DFT results

## normal spinel magnesium aluminium oxide, ruthenium substituting for magnesium (Ru_{Mg})
r²SCAN results
Q_Bader(Ru), q = +4: 2.16 e
Q_Bader(Ru), q = +3: 1.96 e
Q_Bader(Ru), q = +2: 1.74 e
Q_Bader(Ru), q = +1: 1.64 e
Q_Bader(Ru), q = 0: 1.20 e
Q_Bader(Ru), q = -1: 0.63 e

## 4H-carborundum in P63mc, complex of a carbon vacancy defect and germanium substituting for silicon (Vac_{C}–Ge_{Si}), 4H polytype, charge -2, on the C site with 4 Si at 1.89 Å and the Si site with 4 C at 1.89 to 1.90 Å, atom: C with 3 Si at 1.86 to 1.88 Å and 1 Ge at 2.04 Å, 2.0 Å from the defect
PBEsol ΔSCF on r²SCAN geometries results
remark: such values missed their lab check
C 1s core-level shift relative to the same site in the perfect crystal: -0.75 eV
C 1s BE shift referenced to the mean over C sites in the pristine host: -0.72 eV

## clean (10-10)-oriented GaN surface, C atom (in CH3; bonded to 3 H, and to Ga of the surface) of reacted AlMe2Cl (split into CH3AlCl (on Ga and N) and CH3 (on Ga)), surface coverage 1.01 nm⁻²
PBEsol ΔSCF on r²SCAN+rVV10 geometries results
remark: its lab check passed, but had no case like this; other products may be lower
binding energy Eb of the carbon 1s level with respect to the vacuum level of the surface without adsorbates (calibrated to one measured line): 288.21 eV

## a-InGaZnO (In:Ga:Zn = 2:3:1), O atom (of those within 4 Å) whose 1s level changes most at an O vacancy (charge 0)
r²SCAN with a full core hole results
remark: such values missed their lab check; a learned potential made the glass; some sites may ionize in a larger cell; some sites include a lasting rearrangement of the glass
O K-edge XAS centroid shift std. dev. (1σ, 32 sites): 0.28 eV
O K-edge XAS center-of-mass shift vs. the same atom with no defect (avg. of the 6 sites with 2 O–In and 1 O–Ga bonds): -0.01 eV
per-atom defect-induced shift of the O K-edge centroid, averaged over the 3 O sites coordinated by 2 In, 1 Ga and 1 Zn: 0.06 eV
O K-edge XAS center-of-mass shift vs. the same atom with no defect (avg. of the 3 sites with 3 O–In and 1 O–Zn bonds): -0.04 eV
O K-edge XAS center-of-mass shift vs. the same atom with no defect (avg. of the 5 sites with 1 O–In and 2 O–Ga bonds): -0.06 eV
per-atom defect-induced shift of the O K-edge centroid, averaged over the 4 O sites coordinated by 1 In, 1 Ga and 1 Zn: -0.08 eV

## otherwise uncovered AlN(11-20), reaction H2(g) + C2H5* → H* + C2H6(g) (exchange with a surface group; the molecule's H atom bonds to the surface group's C atom, and the rest of the molecule stays on the surface) at a surface Al atom, H on an adjacent N atom, 1.07 nm² surface cell
RPBE//r²SCAN+rVV10 results
remark: not checked against measurements
energy of adsorption of the unreacted species (exothermic taken as negative): 0.02 eV
reaction energy with reactants and products at infinite separation: -0.60 eV

## gas-phase addition Mo((CH3)3CN)2(N(CH3)2)2 + CH3OH → Mo((CH3)3CNH)((CH3)3CN)(N(CH3)2)2(CH3O)
transition-state theory with Eckart tunneling on PBE0-D3(BJ)//ωB97X-D3(BJ) results
remark: not checked against measurements; may be far slower at low pressure
decadic logarithm of the reaction rate constant in cm³ per molecule per second at 100 °C in the high-pressure limit: -21.9
decadic logarithm of the reaction rate constant in cm³ per molecule per second at 200 °C in the high-pressure limit: -20.7
decadic logarithm of the reaction rate constant in cm³ per molecule per second at 300 °C in the high-pressure limit: -19.8
decadic logarithm of the reaction rate constant in cm³ per molecule per second at 400 °C in the high-pressure limit: -19.1

## Si2H6* → 2 SiH3* over Si-terminated NiSi2(111) bearing 1.7 PF3 per nm², 1.15 nm² of surface per periodic cell
r²SCAN+rVV10//rev-vdW-DF2 results
remark: not checked against measurements; an adsorbed state may be short-lived
reaction energy with each species adsorbed separately: -1.31 eV

## a free-standing (001) film of 6 cation layers cut from monoclinic (P21/c) Hf0.5Zr0.5O2, Hf and Zr in alternate planes, 2×1 cell, bare, doped with 1 Zn for Hf and 1 O vacancy per 53 Å² cell, dopants in the second cation layer at the face with the lower vacuum level before doping
r²SCAN+rVV10 results
remark: not checked against measurements
E_sol (wurtzite ZnO consumed, monoclinic HfO2 released): 0.997 eV per Zn
doping-induced change in the work function difference between faces (initially higher vacuum-level face minus initially lower): -0.51 eV

## amorphous In-Ga oxide (In:Ga = 1:2), Ga atom (bonded to 4 O; 3.97 Å from the defect) at an O vacancy holding one H (charge +1; as H on metal; the missing O was bonded to 1 In and 2 Ga; nearest metals Ga at 1.9 Å, In at 2.2 Å, Ga at 2.3 Å, Ga at 3.1 Å and Ga at 3.7 Å)
r²SCAN results
remark: such values missed their lab check; a learned potential made the glass
⁷¹Ga NMR quadrupolar coupling parameter C_Q: 6.5 MHz
quadrupole asymmetry parameter η: 0.75

## MFM capacitor at V = 0 (film: Pca21 HfO2 (111), both electrodes: Ru (0001)), 6 cation planes thick, hcp Ru strained to fit the film, abrupt single-domain model, polarization counted from cubic fluorite, with 1/2 H added for each outermost cation at its top interface
RPBE on r²SCAN+rVV10 geometries results
remark: not checked against measurements; such voltages were far off in lab checks, mostly with the wrong sign
built-in potential difference at zero D field (electron SBH, top minus bottom): 0.03 V

## V solute at the Σ5(310)[001] STGB in fcc Cu, one solute per 0.81 nm² of boundary area
RPBE results
remark: only its sign in r2SCAN was checked against measurements
change in Griffith work of interfacial separation per solute atom (Rice-Wang, negative if embrittling), solute kept at the site where cleavage finds it: 0.84 eV

## tetragonal (P42/nmc) ZrO2 with Ca on 6.25% of the cation sites and Ta on 12.5% of the cation sites, stress-free, one quasi-random Zr26Ta4Ca2O64 cell
HSE results
remark: not checked against measurements; the tetragonal cell is distorted, and is tetragonal only on average
minimum pseudocubic lattice parameter: 5.085 angstrom
intermediate pseudocubic lattice constant: 5.106 angstrom
longest pseudocubic lattice parameter: 5.286 angstrom